First-principles data

At the r2SCAN level, Ni at a Σ = 13 (510)[001] symmetric tilt GB in face-centred cubic Cu (one impurity atom per 0.98 nm²) (remark: only its sign was checked against measurements) shows a Rice-Wang strengthening energy per solute atom (positive = strengthening, negative = embrittling), solute in its most stable site on either fracture surface of -0.01 eV and a solute-induced change in work of separation, with the solute at its most stable site on either fracture surface of 0.00 J m-2.
At the PBEsol level, substitutional Co on Si sites at the (101) twin boundary of C54-TiSi2 (one solute per 0.80 nm² of boundary, lattice parameters ordered a < b < c) (remark: not checked against measurements) shows a Rice-Wang change in work of separation per solute atom, solute left in its as-cleaved position (negative if embrittling) of -0.63 eV.
According to RPBE, B impurity at the bcc-W Σ13(431)[-111] STGB (one impurity atom per 1.02 nm²) (remark: only its sign in r2SCAN was checked against measurements) has a Rice-Wang strengthening energy per solute atom (positive = strengthening, negative = embrittling), solute in its most stable site on either fracture surface of 0.57 eV.
According to RPBE, Sn at the (10-13)[1-210] symmetric tilt grain boundary of hcp Ru (one impurity atom per 0.67 nm²) (remark: only its sign in r2SCAN was checked against measurements) has a Rice-Wang change in work of separation per solute atom, solute left in its as-cleaved position (negative if embrittling) of -1.88 eV.
According to RPBE, Sc at the Σ5 (001) twist grain boundary in bcc Mo (one solute atom per 0.99 nm²) (remark: only its sign in r2SCAN was checked against measurements) has a Rice-Wang strengthening energy per solute atom (positive = strengthening, negative = embrittling), solute in its most stable site on either fracture surface of -1.11 eV.
At the PBEsol level, W occupying an interfacial Si site in the coincidence-matched Si-terminated CoSi2(111)/Ta-terminated WC-type TaN(0001) heterostructure (one impurity atom per 0.86 nm², near-coincidence match of 7:12 surface cells, in-plane rotation 10.9°, misfit accommodated by straining TaN -2.2% and -2.2%) (remark: the same calculation in r2SCAN missed its lab check; an idealized interface, with no sites tried inside the TaN; may depend strongly on the coverage; the conductor would break within itself first) shows a solute-induced change in the work of separation per solute atom in the Rice-Wang model, solute on the CoSi2 side after fracture (negative = embrittling) of 0.02 eV.
At the RPBE level, Ta segregated at the Σ7 (321)[-111] symmetric tilt grain boundary in fcc Ir (one impurity atom per 0.83 nm²) (remark: only its sign in r2SCAN was checked against measurements) shows a Rice-Wang strengthening energy per solute atom (positive = strengthening, negative = embrittling), solute in its most stable site on either fracture surface of -0.16 eV.